Calculated properties

1. BaAg2AlSe4(100) surface (I222), 10.4 Å film: DFT (r2SCAN) average distance from each atom to its closest neighbor 2.555 angstrom, minimum distance between any two atoms 2.375 angstrom
2. InGa2P3 (P2), neutral Ga-site vacancy (VGa) (site 3 of 3), 24-atom cell, from the pure elements: r²SCAN+D3(BJ) formation energy 4.67 eV
3. Ti2NbC2N (I4mm), neutral Ti-site vacancy (VTi) (next to 2 C and 4 N), 30-atom cell, from the pure elements: DFT (r2SCAN) formation energy 4.43 eV
4. MoAl5 (P6322): AM05 average DOS within approximately ±0.4 eV of the Fermi level 0.193 states/eV per atom